DFT results

With r2SCAN meta-GGA, we obtain for Sr2MgMn2P2O2 (space group #139) a maximum atomic magnetic moment μ_max of 3.74 μ_B, a magnetisation μ_0M of 0.00 T and a ferromagnetic stabilization energy relative to the lowest competing magnetic order of -567 meV per magnetic atom.

With r2SCAN meta-GGA, we obtain for zirconium tin silicide (Zr6SnSi2) (space group #58) (remark: the magnetic order is undecided) a maximum atomic magnetic moment μ_max of 0.07 μ_B, a magnetisation μ_0M of 0.03 T, an absolute value of the spin polarization at E_F of 9 % and a ferromagnetic stabilization energy relative to the lowest competing magnetic order of 1 meV per magnetic atom.

Calculations on praseodymium europium titanium oxide (PrEuTiO4) (space group #29) with r2SCAN+U (remark: 4f moments left out; the magnetic order is undecided) yield a maximum atomic magnetic moment μ_max of 6.60 μ_B, a magnetisation μ_0M of 0.92 T and a ferromagnetic stabilization energy relative to the lowest competing magnetic order of 0.0 meV per magnetic atom.

With r2SCAN+rVV10, we obtain for V2SiSe5 (space group #12) (remark: the magnetic order is undecided) a maximum atomic magnetic moment μ_max of 1.57 μ_B, a magnetisation μ_0M of 0.00 T, an absolute value of the spin polarization at E_F of 0.00 % and a ferromagnetic stabilization energy relative to the lowest competing magnetic order of -1 meV per magnetic atom.

With r2SCAN meta-GGA, we obtain for manganese aluminum nitride (MnAl3N4) (space group #8) a maximum atomic magnetic moment μ_max of 3.23 μ_B, a magnetisation μ_0M of 0.54 T, an absolute value of the spin polarization at E_F of 100 % and a ferromagnetic stabilization energy relative to the lowest competing magnetic order of 44 meV per magnetic atom.

Calculations on molybdenum dioxide (space group #141) with r2SCAN+U yield a maximum atomic magnetic moment μ_max of 1.25 μ_B, a magnetisation μ_0M of 0.60 T, an absolute value of the spin polarization at E_F of 100 % and a ferromagnetic stabilization energy relative to the lowest competing magnetic order of 50 meV per magnetic atom.

With r2SCAN meta-GGA, we obtain for V3In2Sn5 intermetallic (space group #38) a maximum atomic magnetic moment μ_max of 2.21 μ_B, a magnetisation μ_0M of 0.00 T and an absolute value of the spin polarization at E_F of 0.00 %.

With r2SCAN meta-GGA, we obtain for NiGa2ZrN4 (space group R-3m) a maximum atomic magnetic moment μ_max of 1.55 μ_B, a magnetisation μ_0M of 0.00 T and a ferromagnetic stabilization energy relative to the lowest competing magnetic order of -4 meV per magnetic atom.